At the PET-OMat-S (machine-learned potential) level, Ta2Nb2CN3 (space group P3m1) shows a compression modulus of 321 GPa.